DFT results

P-4m2 InGaP2(100) [zincblende (110)] on I-42d ZnSnAs2(110) was studied in r2SCAN+rVV10 with HSE06 band edges (remark: not checked against measurements), where its valence offset (film less substrate) equals -0.51 eV and its conduction offset (film less substrate) equals 0.63 eV.
BP(110) deposited on SiC(110) (F$\bar{4}$3m) was studied in r2SCAN+rVV10 with dielectric-dependent hybrid r2SCAN band edges, where its valence offset (film less substrate) equals 1.69 eV.